Calculated properties

Within r2SCAN meta-GGA, NbNaN2 in P2_1/c, no. 14 is found to have a crystal density of 4.85 g/cm^3, an energy relative to competing phases of -150 meV per atom and a cohesive energy E_c of 5.27 eV per atom.
MgScP8 in P-1, no. 2 was studied in r2SCAN meta-GGA, where its crystal density equals 2.68 g/cm^3, its cohesive energy E_c equals 3.76 eV per atom and its D(E_F) equals 0.18 per eV per atom.
hexagonal zirconium(II) oxide was studied in r2SCAN meta-GGA, where its crystal density equals 6.93 g/cm^3, its energy relative to competing phases equals -42 meV per atom and its D(E_F) equals 0.03 per eV per atom.
Pb8TlCs6 in R-3, no. 148 was studied in r2SCAN+rVV10, where its crystal density equals 6.08 g/cm^3, its energy relative to competing phases equals 57 meV per atom, its cohesive energy E_c equals 2.41 eV per atom and its D(E_F) equals 0.11 per eV per atom.